Calculations on SnGeO3 in R-3 with HSE06+D3 yield a calculated least direct gap of 3.86 eV, a density of 5.60 g/cm³ and an energy above competing phases of 20 meV/atom.
With HSE06, we obtain for ordered Sr0.5Ca0.5O in R-3m, no. 166 a calculated least direct gap of 5.19 eV.
With r2SCANh, we obtain for Tl2Re3Se6 in C2/c, no. 15 a calculated least direct gap of 1.92 eV and a density of 8.87 g/cm³.
With HSE06+D3, we obtain for Rb2Ca2Mg3(CO3)6 in R-3, no. 148 a calculated least direct gap of 6.31 eV, a density of 3.22 g/cm³ and an energy above competing phases of 36 meV/atom.